{"compound": "CoInSi", "space_group": "P21/m", "method": "MACE-MPA-0 (machine-learned potential)", "lowest optical phonon at the zone centre (negative if imaginary) [cm⁻¹]": 83.75}
{"compound": "In4BP2As3", "space_group": "R3m", "method": "PET-OMat-S (machine-learned potential)", "lowest optical phonon at the zone centre (negative if imaginary) [cm⁻¹]": 33.78}